RPBE//rev-vdW-DF2 run on atomic H on acac-precovered Ru(10-15) (2.4 acac/nm²), 1.69 nm² cell, acac: acetylacetonate (remark: the same calculation in rev-vdW-DF2 missed its lab check on clean surfaces; the clean surface's cell may differ in width) finished: ΔE_ads relative to the clean surface (positive = weaker adsorption) = 0.11 eV